Computed values

- the reaction MoO(OH)Cl2* → MoO2Cl2* + H* on Mo(110): RPBE//rev-vdW-DF2 (remark: this method puts whole depositions too far uphill) energy change of the surface reaction, each species adsorbed on its own -1.03 eV
- bare W(110), reaction [CH3S]* + HfCl4 → Cl* + [CH3S]HfCl3 at a full inhibitor layer of methanethiol (bound by MeSH → CH3S* + ½ H2; 8.1 per nm²), less one molecule per cell,, 1.48 nm² cell: rev-vdW-DF2//r²SCAN+rVV10 (remark: not checked against measurements; the reference layer relaxed to a lower form) reaction energy to the fully separated products, referenced to the separated reactants 1.01 eV
- reaction Ru(C2H5)Cp(CO)* → RuCp(CO)* + C2H5* on Ru(10-15): rev-vdW-DF2 (remark: this method puts whole depositions too far uphill) energy change of the surface reaction, each species adsorbed on its own -0.70 eV
- amorphous Si2N2O, reaction Si-O + H2 → Si-H + H-O of one molecule with one Si-O bond, at one 1.68 Å bond picked for a low product, with the attacked Si bonded to 3 O and 1 N, and the leaving O to 2 Si at an angle of 89° to the bond: PBE0-D3(BJ) on r²SCAN+rVV10 geometries (remark: the same calculation in r2SCAN+rVV10 missed its lab check on reaction energies; a learned potential made the glass; other bonds change too) E(product) − E(empty glass) − E(free molecule) -0.23 eV
- H/Si(110) surface, H-covered everywhere but the reaction site, reaction GeH3* + H* → GeH2* + H2(g) (elimination from an adsorbed fragment; the group's H leaves with the other site's H) at two bonded surface atoms (Ge-GeH3 and Ge-H), slab model with a 1.25 nm² lateral cell: HSE06-D3(BJ)//r²SCAN+rVV10 (remark: not checked against measurements) ΔE_rxn (separated products, best site found) 1.54 eV
- TiN (100), bare, reaction MoCl5 → MoCl5* (between the inhibitors) at a full inhibitor layer of 1-hexyne (bound by BuCCH → C6H9* + ½ H2; 5.6 per nm²), 1.78 nm² of surface per supercell: r²SCAN+rVV10 (remark: not checked against measurements; other bonds change too; the inhibitors move aside, over an unknown barrier) reaction energy from the separated reactants to the adsorbed products -2.47 eV
- bond scission of adsorbed SiHCl₃ that gives SiHCl₂* and Cl* on copper (111): RPBE//rev-vdW-DF2 (remark: not checked against measurements) energy change of the surface reaction, each species adsorbed on its own -0.12 eV
- dissociation of adsorbed H₂ into 2 H adatoms on Rh(111) with PF₃ preadsorbed at 3.0 nm⁻², slab area 1.01 × 10⁻¹⁴ cm² per cell: rev-vdW-DF2 (remark: not checked against measurements; it may split as it lands) energy change of the surface reaction, each species adsorbed on its own -0.55 eV
- cyclo[CH₂CH₂CH₂CH₂CH₂CH](ads) → cyclo[CH₂CH₂CH₂CH₂CHCH](ads) + H(ads) over Al-terminated RuAl (100): optB88-vdW//rev-vdW-DF2 (remark: not checked against measurements) energy change of the surface reaction, each species adsorbed on its own 0.43 eV
- reaction star-C4* → CCC* + C* on Si-terminated tetragonal MoSi2(112), star-C4: three bare carbon atoms around a fourth: RPBE//rev-vdW-DF2 (remark: not checked against measurements; the surface itself rearranges) energy change of the surface reaction, each species adsorbed on its own -0.38 eV
- Al(CH₃CH(CH₂)CH₃)F* and F* formation from Al(CH₃CH(CH₂)CH₃)F₂* on the RhAl(110) surface terminated by aluminum and rhodium: r²SCAN+rVV10//rev-vdW-DF2 (remark: this method puts whole depositions too far uphill) energy change of the surface reaction, each species adsorbed on its own 0.70 eV
- elementary step NH₃* + * → NH₂* + H* on θ-CuAl₂(001) with Al termination: RPBE//rev-vdW-DF2 (remark: not checked against measurements) energy change of the surface reaction, each species adsorbed on its own -0.30 eV
- a-ZrO₂, reaction Zr-O + H2O → Zr-OH + H-O of one molecule with one Zr-O bond, lowest value found among bonds of this type: rev-vdW-DF2 on r²SCAN+rVV10 geometries (remark: the same calculation in r2SCAN+rVV10 missed its lab check on reaction energies; a learned potential made the glass; the search is unsure in glasses with a metal; the attacked bond doesn't fully break) E(product) − E(empty glass) − E(free molecule) -1.05 eV
- a-SiO₂ with an OH site density of 4.1 sites/nm², reaction [C7H17NO2Si]H* + Hf(NMe2)4 → [C7H17NO2Si]Hf(NMe2)3* + HNMe2 (Hf(NMe2)4 = tetrakis(dimethylamido)hafnium) at a full inhibitor layer of (3-aminopropyl)triethoxysilane (bound by APTES + H* → SiC7H18NO2* + C2H6O; 1.4 per nm²), 1.45 nm² of surface per supercell: rev-vdW-DF2//r²SCAN+rVV10 (remark: not checked against measurements; one patch of a glass that a learned potential made; the slab has a lower form) reaction energy from the separated reactants to the adsorbed products -0.91 eV, reaction energy to the fully separated products, referenced to the separated reactants -0.21 eV
- reaction Hf(Cp)* → Hf(cyclo[CCHCHCHCH])* + H* on Si-terminated HfSi(210) (axes b < c < a): r²SCAN+rVV10//rev-vdW-DF2 (remark: this method puts whole depositions too far uphill) energy change of the surface reaction, each species adsorbed on its own 0.35 eV
- the reaction CNH* → CN* + H* on Si-terminated IrSi(011) (axes b < a < c): optB88-vdW//rev-vdW-DF2 (remark: not checked against measurements) energy change of the surface reaction, each species adsorbed on its own 0.34 eV
- NiAl (110), bare, reaction Mo(CO)6 → Mo(CO)5* + CO*, 0.92 nm² of surface per supercell: RPBE//r²SCAN+rVV10 (remark: not checked against measurements) ΔE_rxn (separated reactants → adsorbed products, surface annealed) 0.02 eV
- surface reaction cyclo[CCHCH₂CHCHCH](ads) → cyclo[CCHCHCHCHCH](ads) + H(ads) on Co(0001): optB88-vdW//rev-vdW-DF2 (remark: not checked against measurements) energy change of the surface reaction, each species adsorbed on its own -0.43 eV
- the reaction CH2* → CH* + H* on Mo/N-terminated β-Mo2N(001): optB88-vdW//rev-vdW-DF2 (remark: not checked against measurements) energy change of the surface reaction, each species adsorbed on its own -0.54 eV
- reaction TiBr₄* + SiI₃* → TiBr₃* + SiBrI₃* on the Si-terminated C54-TiSi₂(111) surface: r²SCAN+rVV10//rev-vdW-DF2 (remark: this method puts whole depositions too far uphill) energy change of the surface reaction, each species adsorbed on its own 0.87 eV
- bond scission of adsorbed CH₃CN that gives CH₃C* and N* on iridium (111): r²SCAN+rVV10//rev-vdW-DF2 (remark: not checked against measurements) energy change of the surface reaction, each species adsorbed on its own -1.00 eV
- amorphous Al2O3 with 7.2 OH per nm², reaction C2H5O* + H2 → C2H6O + H* at a full inhibitor layer of iodoethane (bound by EtI + H* → C2H5* + HI; 4.5 per nm²), 1.11 nm² cell: optB88-vdW//r²SCAN+rVV10 (remark: r2SCAN+rVV10 missed its lab check on layers' densities and losses; one patch of a glass that a learned potential made; the slab has a lower form) reaction energy from the separated reactants to the adsorbed products 1.51 eV, reaction energy to the fully separated products, referenced to the separated reactants 2.16 eV, byproduct desorption energy, E_des 0.65 eV